## bare Co(0001) slab, surface Co atom (bonded to 9 Co, and to Ta of the adsorbate; 0.2 Å below the adsorbate-free surface's top heavy atom) beside the adsorbed product of the step TaCl5 → TaCl4* + Cl*, coverage 1.19 per nm²
RPBE ΔSCF on r2SCAN+rVV10 geometries results
remark: its lab check passed, but had no case like this; its calibration, in a metal, may not carry over; the product may have lower forms; about the mean of a spin-split line
Co 2p3/2 BE (vs. EF, one-point calibration to experiment): 778.62 eV